compound & symmetry & case & theory & result \\
\hline
IrSnY & Pnma, #62 & (001) slab, t$_{film}$ = 11.9 Å & HSE & work function 3.37 eV \\
Al$_2$AuTi$_3$ & Cmmm, #65 & (100) slab, t$_{film}$ = 5.8 Å & PET-MAD-S 1.6 (machine-learned potential) & surface energy 1.93 J/m² \\
γ-dinickel orthosilicate & - & Cr atom occupying a Si lattice site (Cr$_\text{Si}$), 1 in every 4 substituted & r²SCAN & net spin moment of the cell 18 μB \\
Ge$_2$NY$_4$ & I4/mmm, #139 & Sn atom occupying a Ge lattice site (Sn$_\text{Ge}$), 1 in every 10 substituted & r²SCAN & density of states within about 0.4 eV of the Fermi level 0.603 states/eV per atom \\